r2SCAN+U gives FeVF₆ (R3̄) (at a temperature of 600 K) a frequency below which heat is carried in 100 nm grains (50%) of 88 cm-1 and a frequency below which heat is carried in 100 nm grains (90%) of 321 cm-1.

r2SCAN+U predicts that LaCrSbO₆ (Cc) (at a temperature of 300 K) has a frequency below which heat is carried in 100 nm grains (50%) of 70 cm-1 and a frequency below which heat is carried in 100 nm grains (90%) of 262 cm-1.

r2SCAN+rVV10 predicts that Sr₂CaSe₃ (P3̄m1) (at a temperature of 300 K) has a frequency below which heat is carried in 100 nm grains (50%) of 84 cm-1 and a frequency below which heat is carried in 100 nm grains (90%) of 132 cm-1.

r²SCAN predicts that weberite-type Dy₃TaO₇ (C222₁) (at a temperature of 300 K) has a frequency below which heat is carried in 100 nm grains (50%) of 62 cm-1 and a frequency below which heat is carried in 100 nm grains (90%) of 252 cm-1.

r²SCAN gives double perovskite Ca₂GaTaO₆ (at a temperature of 300 K) a frequency below which heat is carried in 100 nm grains (50%) of 89 cm-1 and a frequency below which heat is carried in 100 nm grains (90%) of 311 cm-1.

r²SCAN predicts that Tm(SeO₃)F (P2₁/c) (at a temperature of 600 K) has a frequency below which heat is carried in 100 nm grains (50%) of 54 cm-1 and a frequency below which heat is carried in 100 nm grains (90%) of 338 cm-1.

r²SCAN predicts that CaLa2HfO6 (P21/c) (at 300 K) has a frequency below which heat is carried in 100 nm grains (50%) of 54 cm-1 and a frequency below which heat is carried in 100 nm grains (90%) of 261 cm-1.

r²SCAN predicts that La₃AgSiSe₇ (P6₃) (at a temperature of 600 K) has a frequency below which heat is carried in 100 nm grains (50%) of 38 cm-1 and a frequency below which heat is carried in 100 nm grains (90%) of 84 cm-1.